Within G₀W₀@r²SCAN, tetragonal YCu4P3 [P4/nmm] is found to have a hot-electron lifetime at 2 eV (G0W0) of 11.9 fs, a mean free path for inelastic scattering of 2 eV electrons at the G0W0 level of 4.8 nm, a mean free path for inelastic scattering of 5 eV electrons at the G0W0 level of 1.3 nm, a τh at 2 eV (G₀W₀) of 10.2 fs and an inelastic scattering length of holes at 2 eV in the G0W0 approximation of 3.3 nm.

cubic Li4CdIn3 [Im-3m] was studied in G₀W₀@r²SCAN, where its hot-electron lifetime at 2 eV (G0W0) equals 9.9 fs, its mean free path for inelastic scattering of 2 eV electrons at the G0W0 level equals 12.3 nm, its mean free path for inelastic scattering of 5 eV electrons at the G0W0 level equals 2.8 nm, its τh at 2 eV (G₀W₀) equals 7.0 fs and its inelastic scattering length of holes at 2 eV in the G0W0 approximation equals 6.3 nm.

Within G₀W₀@r²SCAN, monoclinic Y6C2N [C2/m] is found to have a hot-electron lifetime at 2 eV (G0W0) of 2.39 fs, a mean free path for inelastic scattering of 2 eV electrons at the G0W0 level of 1.0 nm, a mean free path for inelastic scattering of 5 eV electrons at the G0W0 level of 0.4 nm, a τh at 2 eV (G₀W₀) of 4.4 fs and an inelastic scattering length of holes at 2 eV in the G0W0 approximation of 0.6 nm.

tetragonal HfTe [P4/nmm] was studied in G₀W₀@r²SCAN, where its hot-electron lifetime at 2 eV (G0W0) equals 4.2 fs, its mean free path for inelastic scattering of 2 eV electrons at the G0W0 level equals 1.9 nm, its mean free path for inelastic scattering of 5 eV electrons at the G0W0 level equals 0.9 nm, its τh at 2 eV (G₀W₀) equals 5.8 fs and its inelastic scattering length of holes at 2 eV in the G0W0 approximation equals 1.2 nm.

tetragonal ScNi2Si2 [I4/mmm] was studied in G₀W₀@r²SCAN, where its hot-electron lifetime at 2 eV (G0W0) equals 7.8 fs, its mean free path for inelastic scattering of 2 eV electrons at the G0W0 level equals 3.2 nm, its mean free path for inelastic scattering of 5 eV electrons at the G0W0 level equals 1.0 nm, its τh at 2 eV (G₀W₀) equals 3.9 fs and its inelastic scattering length of holes at 2 eV in the G0W0 approximation equals 0.6 nm.

Within G₀W₀@r²SCAN, rhombohedral Ni4Ga3Si [R3] is found to have a hot-electron lifetime at 2 eV (G0W0) of 10.3 fs, a mean free path for inelastic scattering of 2 eV electrons at the G0W0 level of 6.1 nm, a mean free path for inelastic scattering of 5 eV electrons at the G0W0 level of 2.72 nm, a τh at 2 eV (G₀W₀) of 10.2 fs and an inelastic scattering length of holes at 2 eV in the G0W0 approximation of 0.8 nm.

Within G₀W₀@r²SCAN, orthorhombic NaTa2Se4 [Imm2] is found to have a hot-electron lifetime at 2 eV (G0W0) of 7.0 fs, a mean free path for inelastic scattering of 2 eV electrons at the G0W0 level of 2.4 nm, a mean free path for inelastic scattering of 5 eV electrons at the G0W0 level of 0.8 nm, a τh at 2 eV (G₀W₀) of 5.0 fs and an inelastic scattering length of holes at 2 eV in the G0W0 approximation of 1.43 nm.

Within G₀W₀@r²SCAN, monoclinic Nb2Pd8Pt [C2/m] is found to have a hot-electron lifetime at 2 eV (G0W0) of 5.2 fs, a mean free path for inelastic scattering of 2 eV electrons at the G0W0 level of 1.4 nm, a mean free path for inelastic scattering of 5 eV electrons at the G0W0 level of 1.5 nm, a τh at 2 eV (G₀W₀) of 4.8 fs and an inelastic scattering length of holes at 2 eV in the G0W0 approximation of 0.9 nm.

Within G₀W₀@r²SCAN, Pt2Al3 [P-3m1] is found to have a hot-electron lifetime at 2 eV (G0W0) of 16.3 fs, a mean free path for inelastic scattering of 2 eV electrons at the G0W0 level of 13.1 nm, a mean free path for inelastic scattering of 5 eV electrons at the G0W0 level of 3.44 nm, a τh at 2 eV (G₀W₀) of 11.5 fs and an inelastic scattering length of holes at 2 eV in the G0W0 approximation of 7.4 nm.

cubic Y4PtZn [F-43m] was studied in G₀W₀@r²SCAN, where its hot-electron lifetime at 2 eV (G0W0) equals 3.77 fs, its mean free path for inelastic scattering of 2 eV electrons at the G0W0 level equals 0.4 nm, its mean free path for inelastic scattering of 5 eV electrons at the G0W0 level equals 0.1 nm, its τh at 2 eV (G₀W₀) equals 2.0 fs and its inelastic scattering length of holes at 2 eV in the G0W0 approximation equals 0.4 nm.

Within G₀W₀@r²SCAN, ThSi2-type BaGe2 [I41/amd] is found to have a hot-electron lifetime at 2 eV (G0W0) of 7.2 fs, a mean free path for inelastic scattering of 2 eV electrons at the G0W0 level of 4.3 nm, a mean free path for inelastic scattering of 5 eV electrons at the G0W0 level of 1.4 nm, a τh at 2 eV (G₀W₀) of 3.1 fs and an inelastic scattering length of holes at 2 eV in the G0W0 approximation of 1.4 nm.

Within G₀W₀@r²SCAN, hexagonal Ni2SbTe [P-6m2] is found to have a hot-electron lifetime at 2 eV (G0W0) of 5.7 fs, a mean free path for inelastic scattering of 2 eV electrons at the G0W0 level of 4.7 nm, a mean free path for inelastic scattering of 5 eV electrons at the G0W0 level of 2.4 nm, a τh at 2 eV (G₀W₀) of 4.0 fs and an inelastic scattering length of holes at 2 eV in the G0W0 approximation of 0.5 nm.

Within G₀W₀@r²SCAN, tetragonal CuIn2Se4 [I-4] is found to have a hot-electron lifetime at 2 eV (G0W0) of 13.1 fs, a mean free path for inelastic scattering of 2 eV electrons at the G0W0 level of 4.0 nm, a mean free path for inelastic scattering of 5 eV electrons at the G0W0 level of 1.2 nm, a τh at 2 eV (G₀W₀) of 1.1 fs and an inelastic scattering length of holes at 2 eV in the G0W0 approximation of 0.179 nm.

Within G₀W₀@r²SCAN, trigonal Y2Rh3In [P-3m1] is found to have a hot-electron lifetime at 2 eV (G0W0) of 7.5 fs, a mean free path for inelastic scattering of 2 eV electrons at the G0W0 level of 2.0 nm, a mean free path for inelastic scattering of 5 eV electrons at the G0W0 level of 0.8 nm, a τh at 2 eV (G₀W₀) of 10.3 fs and an inelastic scattering length of holes at 2 eV in the G0W0 approximation of 1.6 nm.

BiPtTe [P213] was studied in G₀W₀@r²SCAN, where its hot-electron lifetime at 2 eV (G0W0) equals 8.7 fs, its mean free path for inelastic scattering of 2 eV electrons at the G0W0 level equals 3.3 nm, its mean free path for inelastic scattering of 5 eV electrons at the G0W0 level equals 1.3 nm, its τh at 2 eV (G₀W₀) equals 10.9 fs and its inelastic scattering length of holes at 2 eV in the G0W0 approximation equals 2.92 nm.

Within G₀W₀@r²SCAN, B1 niobium(IV) carbide is found to have a hot-electron lifetime at 2 eV (G0W0) of 7.8 fs, a mean free path for inelastic scattering of 2 eV electrons at the G0W0 level of 4.7 nm, a mean free path for inelastic scattering of 5 eV electrons at the G0W0 level of 2.3 nm, a τh at 2 eV (G₀W₀) of 13.3 fs and an inelastic scattering length of holes at 2 eV in the G0W0 approximation of 8.7 nm.

Ti2SiC [P63/mmc] was studied in G₀W₀@r²SCAN, where its hot-electron lifetime at 2 eV (G0W0) equals 7.3 fs, its mean free path for inelastic scattering of 2 eV electrons at the G0W0 level equals 2.2 nm, its mean free path for inelastic scattering of 5 eV electrons at the G0W0 level equals 0.5 nm, its τh at 2 eV (G₀W₀) equals 12.7 fs and its inelastic scattering length of holes at 2 eV in the G0W0 approximation equals 4.0 nm.

Within G₀W₀@r²SCAN, orthorhombic ScGe2 (scandium digermanide) [Cmcm] is found to have a hot-electron lifetime at 2 eV (G0W0) of 12.8 fs, a mean free path for inelastic scattering of 2 eV electrons at the G0W0 level of 6.0 nm, a mean free path for inelastic scattering of 5 eV electrons at the G0W0 level of 0.9 nm, a τh at 2 eV (G₀W₀) of 6.2 fs and an inelastic scattering length of holes at 2 eV in the G0W0 approximation of 4.0 nm.

Within G₀W₀@r²SCAN, orthorhombic Mg2Pd3Au [Cmmm] is found to have a hot-electron lifetime at 2 eV (G0W0) of 11.5 fs, a mean free path for inelastic scattering of 2 eV electrons at the G0W0 level of 12.9 nm, a mean free path for inelastic scattering of 5 eV electrons at the G0W0 level of 2.2 nm, a τh at 2 eV (G₀W₀) of 11.8 fs and an inelastic scattering length of holes at 2 eV in the G0W0 approximation of 2.1 nm.

Ru3Os [P63/mmc] was studied in G₀W₀@r²SCAN, where its hot-electron lifetime at 2 eV (G0W0) equals 5.7 fs, its mean free path for inelastic scattering of 2 eV electrons at the G0W0 level equals 2.11 nm, its mean free path for inelastic scattering of 5 eV electrons at the G0W0 level equals 1.9 nm, its τh at 2 eV (G₀W₀) equals 9.4 fs and its inelastic scattering length of holes at 2 eV in the G0W0 approximation equals 3.8 nm.

orthorhombic ZrSi2 (zirconium disilicide) [Cmcm] was studied in G₀W₀@r²SCAN, where its hot-electron lifetime at 2 eV (G0W0) equals 14.2 fs, its mean free path for inelastic scattering of 2 eV electrons at the G0W0 level equals 7.5 nm, its mean free path for inelastic scattering of 5 eV electrons at the G0W0 level equals 1.4 nm, its τh at 2 eV (G₀W₀) equals 17.8 fs and its inelastic scattering length of holes at 2 eV in the G0W0 approximation equals 8.0 nm.

Within G₀W₀@r²SCAN, IrCu3 [Pnma] is found to have a hot-electron lifetime at 2 eV (G0W0) of 6.4 fs, a mean free path for inelastic scattering of 2 eV electrons at the G0W0 level of 5.2 nm, a mean free path for inelastic scattering of 5 eV electrons at the G0W0 level of 1.87 nm, a τh at 2 eV (G₀W₀) of 6.7 fs and an inelastic scattering length of holes at 2 eV in the G0W0 approximation of 0.8 nm.

rhombohedral MgZr4C3 [R-3m] was studied in G₀W₀@r²SCAN, where its hot-electron lifetime at 2 eV (G0W0) equals 6.1 fs, its mean free path for inelastic scattering of 2 eV electrons at the G0W0 level equals 2.0 nm, its mean free path for inelastic scattering of 5 eV electrons at the G0W0 level equals 0.6 nm, its τh at 2 eV (G₀W₀) equals 8.1 fs and its inelastic scattering length of holes at 2 eV in the G0W0 approximation equals 2.3 nm.

Within G₀W₀@r²SCAN, tetragonal YCu4Si3 [P4/mmm] is found to have a hot-electron lifetime at 2 eV (G0W0) of 14.1 fs, a mean free path for inelastic scattering of 2 eV electrons at the G0W0 level of 7.4 nm, a mean free path for inelastic scattering of 5 eV electrons at the G0W0 level of 2.1 nm, a τh at 2 eV (G₀W₀) of 9.3 fs and an inelastic scattering length of holes at 2 eV in the G0W0 approximation of 3.6 nm.

Within G₀W₀@r²SCAN, cubic ScZr3N4 [Pm-3m] is found to have a hot-electron lifetime at 2 eV (G0W0) of 6.7 fs, a mean free path for inelastic scattering of 2 eV electrons at the G0W0 level of 5.3 nm, a mean free path for inelastic scattering of 5 eV electrons at the G0W0 level of 1.38 nm, a τh at 2 eV (G₀W₀) of 6.5 fs and an inelastic scattering length of holes at 2 eV in the G0W0 approximation of 5.6 nm.

Within G₀W₀@r²SCAN, tetragonal HfTiIr6 [P4/mmm] is found to have a hot-electron lifetime at 2 eV (G0W0) of 16.0 fs, a mean free path for inelastic scattering of 2 eV electrons at the G0W0 level of 3.5 nm, a mean free path for inelastic scattering of 5 eV electrons at the G0W0 level of 1.2 nm, a τh at 2 eV (G₀W₀) of 5.1 fs and an inelastic scattering length of holes at 2 eV in the G0W0 approximation of 1.8 nm.

orthorhombic SrPtIn [Pnma] was studied in G₀W₀@r²SCAN, where its hot-electron lifetime at 2 eV (G0W0) equals 5.6 fs, its mean free path for inelastic scattering of 2 eV electrons at the G0W0 level equals 2.2 nm, its mean free path for inelastic scattering of 5 eV electrons at the G0W0 level equals 0.7 nm, its τh at 2 eV (G₀W₀) equals 6.7 fs and its inelastic scattering length of holes at 2 eV in the G0W0 approximation equals 1.7 nm.

orthorhombic Pt3Pb2Te2 [Pmmn] was studied in G₀W₀@r²SCAN, where its hot-electron lifetime at 2 eV (G0W0) equals 7.9 fs, its mean free path for inelastic scattering of 2 eV electrons at the G0W0 level equals 3.7 nm, its mean free path for inelastic scattering of 5 eV electrons at the G0W0 level equals 1.26 nm, its τh at 2 eV (G₀W₀) equals 7.9 fs and its inelastic scattering length of holes at 2 eV in the G0W0 approximation equals 1.4 nm.

monoclinic Nb2Se3 [P2_1/m] was studied in G₀W₀@r²SCAN, where its hot-electron lifetime at 2 eV (G0W0) equals 4.4 fs, its mean free path for inelastic scattering of 2 eV electrons at the G0W0 level equals 1.0 nm, its mean free path for inelastic scattering of 5 eV electrons at the G0W0 level equals 0.5 nm, its τh at 2 eV (G₀W₀) equals 6.1 fs and its inelastic scattering length of holes at 2 eV in the G0W0 approximation equals 1.9 nm.

orthorhombic NbMo3 [Immm] was studied in G₀W₀@r²SCAN, where its hot-electron lifetime at 2 eV (G0W0) equals 17.0 fs, its mean free path for inelastic scattering of 2 eV electrons at the G0W0 level equals 8.2 nm, its mean free path for inelastic scattering of 5 eV electrons at the G0W0 level equals 1.4 nm, its τh at 2 eV (G₀W₀) equals 9.3 fs and its inelastic scattering length of holes at 2 eV in the G0W0 approximation equals 4.1 nm.

tetragonal CoGa4Al [I4/mcm] was studied in G₀W₀@r²SCAN, where its hot-electron lifetime at 2 eV (G0W0) equals 12.0 fs, its mean free path for inelastic scattering of 2 eV electrons at the G0W0 level equals 8.2 nm, its mean free path for inelastic scattering of 5 eV electrons at the G0W0 level equals 3.1 nm, its τh at 2 eV (G₀W₀) equals 5.6 fs and its inelastic scattering length of holes at 2 eV in the G0W0 approximation equals 1.5 nm.

MgTc [Pm-3m] was studied in G₀W₀@r²SCAN, where its hot-electron lifetime at 2 eV (G0W0) equals 3.2 fs, its mean free path for inelastic scattering of 2 eV electrons at the G0W0 level equals 1.8 nm, its mean free path for inelastic scattering of 5 eV electrons at the G0W0 level equals 1.2 nm, its τh at 2 eV (G₀W₀) equals 3.2 fs and its inelastic scattering length of holes at 2 eV in the G0W0 approximation equals 1.0 nm.